DFT results

We ran PBE0-D3(BJ)/SMD//B3LYP-D4 on aqueous etching of the Hf–O linkage of the cluster Hf(OH)3-OZr(OH)3, a model of doped or mixed HfO2, by HCl (3 further explicit waters, etchant at 1 mol/L, its parts already together, a path on which the metal first binds the new group) (remark: this method missed its lab check; the change with temperature is unreliable; the metal has fewer neighbors than in many solids, so may react far more easily than its film; the metal may hold too few waters; ωB97M-V's barriers on metals are below measured ones; forms with a further bridge, which can be much lower, were left out) and found that its log10 of the per-bond transition state theory rate in s⁻¹ at 80 °C with 1 M preformed etchant complex is 5.2.
We ran ωB97M-V/C-PCM//B3LYP-D4 on hydrolysis of the Ge–O bond in the GeO2 cluster model Ge(OH)3-OGe(OH)3 by H2O in aqueous solution (no further explicit waters, etchant at 1 mol/L, direct path with no adduct) (remark: this method missed its lab check; the change with temperature is unreliable) and found that its log10 of the per-bond transition state theory rate in s⁻¹ at 80 °C in pure H2O is -3.2 and its log10 of the per-bond transition state theory rate in s⁻¹ at 160 °C in pure H2O is -1.2.
We ran r²SCAN-D4/SMD//B3LYP-D4 on Si-Si bond oxidation by H2O2 in water (silicon cluster model SiH(SiH3)2-SiH3) (1 further explicit water, etchant at 1 mol/L, multistep oxidation) (remark: this method missed its lab check; the change with temperature is unreliable) and found that its log10 of the reaction rate per bond in 1/s from the Eyring equation at 80 °C with 1 M etchant is -8.8.
We ran r²SCAN-D4/SMD//B3LYP-D4 on the combined attack of HF and H3O⁺ on an InCl2(H2O)-OIn(OH)2(H2O) cluster representing In2O3 with In–O bond rupture in aqueous medium (3 further explicit waters, etchant at 1 mol/L, its parts already together, a path on which the metal first binds the new group) (remark: this method missed its lab check; the change with temperature is unreliable; the metal has fewer neighbors than in many solids, so may react far more easily than its film; the metal may hold too few waters; ωB97M-V's barriers on metals are below measured ones; forms with a further bridge, which can be much lower, were left out) and found that its log10 of the per-bond transition state theory rate in s⁻¹ at 80 °C with 1 M preformed etchant complex is 6.7.